tetragonal Zr3AgZn2 [P4/mmm]; DFT (PBEsol); B0: 113 GPa
monoclinic Sr2YBiO6 [C2/m]; DFT (r2SCAN); calculated lowest direct bandgap: 2.721 eV